First-principles data

With PBEsol, we obtain for trigonal AlFe$_2$Si$_2$ in P$\bar{3}$m1 a DOS within ~0.2 eV of E$_F$ of 0.870 states/eV per atom, an isotropic shear modulus μ (Hill approximation) of 89.97 GPa, a Hill-averaged Young's modulus of 233.5 GPa, an elastic modulus C$_{11}$ of 326.6 GPa, an elastic modulus C$_{12}$ of 121.1 GPa and an elastic modulus C$_{13}$ of 97.05 GPa. Calculations on Ta2Nb7 in C2/m with LDA yield a DOS within ~0.2 eV of E$_F$ of 1.493 states/eV per atom.